Simulation summary

| Crystal | Case | Theory | Remark | Result |
|---|---|---|---|---|
| gas-phase reaction YCl2(NH2) → YCl2 + NH2 | - | ωB97M-V//PBE0-D3(BJ) | not checked against measurements | bond dissociation enthalpy at 298 K 428.6 kJ/mol; Gibbs energy of reaction at 298 K and 1 bar 383 kJ/mol; Gibbs energy of reaction at 500 K and 1 bar 352 kJ/mol; Gibbs energy of reaction at 700 K and 1 bar 321 kJ/mol |
| SiH(NMe2)3 adsorbed on hydroxylated monoclinic HfO2(-111), with 2.3 terminal OH and 2.3 bridging OH per nm² | associative (non-dissociative) adsorption at 0.76 nm⁻² | ωB97M-V//r²SCAN+rVV10 | not checked against measurements | adsorption energy (negative if bound) -1.48 eV |